Computed values

r2SCAN predicts that ordered GeS0.5Te0.5 [R3m, No. 160] ((0001) in-plane biaxial strain of +1.5%) (remark: without LO-TO splitting) has a highest zone-center phonon of 225 cm-1.